{"compound": "Mg2Cd2S3Se", "space_group": "Pmm2", "method": "GGA-PBEsol", "median energy of the optical transitions [eV]": 5.873}